First-principles data

Crystal, Symmetry, Method, Result
monoclinic Tl2ZnSiS4, "C2/m, no. 12", MACE-MPA-0 (machine-learned potential), shear modulus (Hill average) 13.68 GPa; Young's modulus (Hill average) 35.19 GPa; Poisson's ratio (Hill average) 0.286; longitudinal speed of sound in a polycrystal 2.835 km/s; transverse speed of sound in a polycrystal 1.552 km/s; elastic Debye temperature 181.1 K
Ru2FeV, Fm-3m, PET-OMat-S (machine-learned potential), shear modulus (Hill average) 96.52 GPa; Young's modulus (Hill average) 250.6 GPa; elastic constant C11 310.2 GPa; elastic constant C12 155.5 GPa; elastic constant C44 111.9 GPa; Poisson's ratio (Hill average) 0.298